Calculated properties

1. Sb3 Te1 Y4 (Pm-3m): r2SCAN+rVV10 average volume per atom 29.3 Å³/atom
2. ordered Cs1.5Rb0.5TlBr3 (C2/m): r2SCAN+rVV10 effective mass of electrons 0.64 m0
3. Hf4GeSi (P4/mcc): r2SCAN meta-GGA bulk modulus K 144 GPa
4. strontium bismuth fluoride Sr2BiF8 (Immm): r2SCAN meta-GGA dNN(Bi–F) 2.16 Å, dNN(Sr–F) 2.49 Å
5. Hf-Pd-Au compound HfPdAu (Cmmm): r2SCAN meta-GGA nearest-neighbour spacing d(Pd–Pd) 2.79 Å, dNN(Hf–Pd) 2.83 Å, nearest-neighbour spacing d(Au–Au) 2.85 Å
6. Ag2 F1 O1 (Imma): r2SCAN meta-GGA dNN(Ag–O) 2.14 Å, dNN(Ag–F) 2.16 Å
7. Na2TlRhCl6 (R3): r2SCAN+rVV10 effective mass of electrons 1.50 m0
8. Ca-Y-Pd compound CaY2Pd9 (P4/mmm): r2SCAN meta-GGA unscreened plasma frequency 4.03 eV, r.m.s. Fermi speed 4.30 ×10⁵ m/s, bulk resistivity × electron mean free path 15.7 ×10⁻¹⁶ Ω m², ωp,min 3.82 eV, ωp,max 4.13 eV, resistivity scaling figure of merit ρλ for the best axis 15.0 ×10⁻¹⁶ Ω m²
9. Cl1 Mn2 O6 Sb3 (P2/c), Sb-121 Mossbauer data: r2SCAN+rVV10 average isomer shift relative to InSb -2.97 mm/s
10. zinc aluminum sulfide ZnAl2S4 (P-42m): r2SCAN meta-GGA mean Zn Bader volume 13.1 Å3, mean Al Bader volume 5.3 Å3, mean S Bader volume 30.1 Å3
11. Ti-Nb-Co compound Ti4NbCo5 (P4/mmm): r2SCAN meta-GGA logarithmic derivative of the magnetic moment with respect to volume 1.71, B 167 GPa
12. TaNb2Ga (P4/mmm): r2SCAN meta-GGA electronic DOS at the Fermi energy 0.42 per eV per atom
13. Pu-Rh-In compound Pu2Rh2In (P4/mbm): r2SCAN meta-GGA occupation n_5s per In atom 1.0, indium 5s band centre (filled states only, Fermi level at zero) -5.76 eV, occupation n_5p per In atom 1.7, indium 5p band centre (filled states only, Fermi level at zero) -2.39 eV
14. C10H8O8Zn (C2/c): HSE06 hybrid DFT calculated electronic band gap 2.86 eV
15. Y3Au7Sn3 (P63/m): r2SCAN meta-GGA imaginary dielectric function ε2 (interband only) at 3 eV 15, imaginary dielectric function ε2 (interband only) at 5 eV 6.4
16. BaCuRuF7 (Cc): r2SCAN meta-GGA effective mass of electrons 26.00 m0